- 1st TS of In-O scission in In₂O₃ wet etching (etchant HCl, water solvent, cluster model InF₂(H₂O)-OIn(OH)₂(H₂O)), 3 further explicit waters, etchant at 1 mol/L, its parts already together, a path on which the metal first binds the new group; at this point: In-Cl forms: B3LYP-D4/C-PCM angle between the forming bond and the bond to the leaving group 78 degrees